rMS-RPBEl predicts that orthorhombic Ag3TaSe2Te2 in Cmm2 (remark: doubtful: it includes the strain energy of another functional's geometry) has a formation energy of -0.33 eV per atom.
r2SCAN+D3(BJ) gives Sc3Y2GaN6 in P3m1 (on the lattice of Sc3In2GaN6) a lowest optical phonon at the zone centre (negative if imaginary) of 56.85 cm⁻¹, a mean electronic relative permittivity of 6.093, a long-wavelength refractive index (mean over directions) of 2.468 and a birefringence (extraordinary less ordinary index) of -0.007.
HISS gives CaCu4P2 in R-3m (-0.5% biaxial strain in the (0001) plane) a volume of 14.9 Å³ per atom.
r2SCAN gives rhombohedral Al5P3AsSb in R3m a mean electron effective mass of 0.34 electron masses.
HSE06+D3(BJ) gives monoclinic TeS2 in C2 ((100)-plane biaxial strain: +3.6%) a calculated band gap of 1.54 eV.
EAM (force field) predicts that cubic TiNiCuAl in F-43m ((001)-plane biaxial strain: +0.5%) has a volume of 14.2 Å³ per atom.
r2SCAN predicts that cubic MoAl in Fd-3m (remark: without LO-TO splitting) has a highest zone-center phonon frequency of 363 cm⁻¹.
HISS gives orthorhombic TaWTi2Si4 in Pmm2 a density of states within about 0.2 eV of the Fermi level of 0.304 states/eV per atom.
rigid-ion Morse (force field) gives tetragonal SrMgO2 in P4/nmm a volume of 14.1 Å³ per atom.
MACE-MPA-0 (machine-learned potential) gives hexagonal Ti3Cu4Ga2 in P-62m a formation energy of -0.23 eV per atom.
PBEsol predicts that Ag2AuIn in P4/mmm (remark: without LO-TO splitting) has a highest zone-center phonon frequency of 154 cm⁻¹.
r2SCAN gives Y2CuZnAs2O2 in P-4m2 a lattice constant a of 3.864 Å, a lattice constant c of 9.002 Å, a density of 6.038 g/cm³, a mean distance to the nearest neighbour of 2.364 Å, a shortest distance from As to its first shell of neighbours of 2.499 Å and a longest distance from As to its first shell of neighbours of 2.499 Å.